With ωB97X-D3(BJ), we obtain for gaseous GaBr3(C2H4)⁺ (doublet, cation of: tribromo(ethylene)gallium) a shortest central atom–ligand distance d(Ga–Br) of 2.221 angstrom, a center-to-ligand d_max(Ga–Br) of 2.353 angstrom, a shortest central atom–ligand distance d(Ga–C) of 2.377 angstrom, a center-to-ligand d_max(Ga–C) of 2.400 angstrom, a θ_min(Br–Ga–Br) of 76 ° and a largest ∠Br–Ga–Br of 127 °.
Calculations on gaseous GaBr3(SMe2)⁻ (doublet, in loosely held pieces, anion of: tribromo(dimethyl sulfide)gallium) with ωB97X-D3(BJ) yield a shortest d(Ga–Br) of 2.392 angstrom and a r(Ga-S) of 5.326 angstrom.